Relaxed structures from a DFT study of Ca on Al's site next to Ti on Al's site in AlN (P63mc)

They can include metastable forms, forms that only their symmetry keeps from distorting, and reference structures, such as a clean host or a free molecule. Many lattices were held, and may come from another functional. Learned potentials proposed many of the starting structures, and made any amorphous part.

A supercell with the defect (78 Al, 1 Ca, 80 N and 1 Ti atoms, charge +1, net moment 1 μB), relaxed in HSE06:
160
Lattice="-12.4285 0 0 6.2142 -5.3817 9.9579 -1.5536 13.4542 0" pbc="T T T"
Al -12.457 1.828 0.005
Al -9.302 1.825 0.015
Al -6.198 1.802 0.01
Al -7.764 4.488 0.003
Al -4.659 4.49 0.015
Al -9.318 7.165 0.001
Al -6.213 7.173 0.014
Al -3.118 7.169 0.015
Al -10.872 9.818 0.041
Al -7.776 9.855 0.009
Al -6.213 12.562 0.014
Al -3.145 12.566 0.005
Al -9.281 12.581 0.073
N -10.891 -0.881 1.924
N -7.746 -0.882 1.943
N -4.662 -0.895 1.905
N -1.56 -0.896 1.896
N -9.318 1.795 1.904
N -6.213 1.791 1.897
N -3.109 1.786 1.892
N -0.003 1.798 1.898
N -10.873 4.481 1.897
N -7.77 4.481 1.895
N -4.66 4.489 1.92
N -1.551 4.476 1.888
N -9.317 7.173 1.898
N -6.208 7.174 1.922
N -3.112 7.175 1.931
N 0.008 7.175 1.89
N -10.871 9.845 1.93
N -7.773 9.872 1.904
N -4.667 9.876 1.892
N -1.545 9.872 1.891
Al -10.878 0.934 2.513
Al -7.762 0.91 2.517
Al -4.661 0.9 2.498
Al -1.557 0.899 2.492
Al -9.32 3.595 2.497
Al -6.222 3.584 2.484
Al -3.1 3.579 2.478
Al 0 3.593 2.491
Al -10.869 6.275 2.483
Al -7.772 6.271 2.486
Al -4.667 6.274 2.525
Al -1.535 6.265 2.456
Al -9.314 8.958 2.505
Al -6.216 8.977 2.487
Al -3.11 8.99 2.459
Al 0 8.959 2.495
Al -10.855 11.648 2.481
Al -7.757 11.66 2.515
Al -4.667 11.664 2.494
Al -1.582 11.653 2.504
N -1.519 6.263 4.349
N -9.324 -1.793 4.381
N -6.214 -1.786 4.401
N -3.105 -1.785 4.392
N 0.005 -1.783 4.387
N -7.775 0.901 4.401
N -4.662 0.9 4.394
N -1.546 0.892 4.385
N 1.555 0.904 4.395
N -9.325 3.586 4.393
N -6.235 3.571 4.367
N -3.084 3.569 4.363
N 0.003 3.584 4.391
N -7.78 6.268 4.377
N 1.559 6.273 4.38
N -9.316 8.968 4.4
N -6.214 8.993 4.378
N -3.098 9.011 4.351
N -0.001 8.968 4.392
N -4.648 6.282 4.483
Al -3.042 7.213 4.825
Al -7.774 -0.893 4.982
Al -4.661 -0.892 4.985
Al -1.551 -0.893 4.983
Al 1.56 -0.89 4.978
Al -9.322 1.799 4.991
Al -6.22 1.787 4.992
Al -3.1 1.782 4.981
Al -0.002 1.793 4.984
Al -4.66 4.406 4.961
Al -7.768 4.478 4.975
Al -1.553 4.476 4.964
Al 1.554 4.483 4.979
Al -9.326 7.172 4.976
Al -6.267 7.207 4.977
Al 0.018 7.172 4.959
Al -7.773 9.879 4.984
Al -4.66 9.876 4.963
Al -1.54 9.884 4.967
Al 1.556 9.87 4.975
N -2.725 7.398 6.731
N -4.659 4.207 6.797
N -6.419 7.301 6.834
N -3.103 -3.591 6.876
N 3.107 -3.58 6.876
N -6.246 -3.537 6.881
N 0.039 -3.545 6.869
N -7.787 -0.894 6.882
N -4.661 -0.902 6.881
N -1.542 -0.913 6.883
N 1.562 -0.883 6.878
N -6.243 1.74 6.888
N -3.076 1.731 6.878
N 0.001 1.786 6.883
N 3.099 1.797 6.888
N -7.771 4.478 6.883
N -1.565 4.481 6.878
N 1.545 4.479 6.885
N -9.364 7.179 6.876
N 0.036 7.185 6.862
Ca -4.544 6.302 7.323
Al -7.816 6.284 7.427
Al -6.263 9.021 7.432
Al -6.23 -1.764 7.467
Al -3.111 -1.781 7.465
Al 0.023 -1.762 7.476
Al 3.103 -1.792 7.471
Al -7.79 0.885 7.477
Al -4.661 0.89 7.463
Al -1.537 0.874 7.477
Al 1.556 0.903 7.477
Al -6.222 3.531 7.457
Al -3.104 3.509 7.46
Al -0.001 3.57 7.471
Al 3.102 3.583 7.471
Al -1.425 6.239 7.495
Al 1.561 6.267 7.47
Al 0.017 8.978 7.463
Al 3.102 8.976 7.456
Al -3.064 9.105 7.493
N -1.551 -4.482 9.369
N 1.551 -4.49 9.362
N 4.661 -4.485 9.364
N -4.659 -4.437 9.364
N -6.218 -1.779 9.367
N -3.103 -1.787 9.364
N 0.005 -1.792 9.375
N 3.1 -1.795 9.373
N -4.658 0.896 9.366
N -1.545 0.894 9.377
N 1.55 0.896 9.379
N 4.648 0.899 9.382
N -6.216 3.583 9.368
N -3.106 3.579 9.368
N -0.009 3.585 9.372
N 3.095 3.58 9.378
N -7.805 6.257 9.362
N -1.559 6.278 9.37
N 1.538 6.276 9.367
N -4.649 6.284 9.593
Al -6.213 1.785 9.95
Al 3.103 -3.587 9.954
Al -4.661 -0.892 9.957
Al 4.654 -0.895 9.954
Al 4.655 4.45 9.954
Al 1.542 4.482 9.956
Ti -6.227 7.184 9.954
